PBE hop and exchange barriers with kinetic Monte Carlo run on Pd grown at 560 K and 5 ML/s on Pd(100) under a strain of −2% finished: atoms swapped into the seed = 0.0 %
PBE hop and exchange barriers with kinetic Monte Carlo run on Au/Pd(100) grown at 350 K with a flux of 0.2 ML s⁻¹ finished: atoms swapped into the seed = 0.0 %
PBE hop and exchange barriers with kinetic Monte Carlo run on Rh-on-Rh(100) growth (substrate temperature 490 K, deposition rate 0.003 ML/s) finished: atoms swapped into the seed = 0.0 %
PBE hop and exchange barriers with kinetic Monte Carlo run on Cu on Pd(100) at −2% strain, at 470 K and 0.65 ML/s finished: atoms swapped into the seed = 0.4 %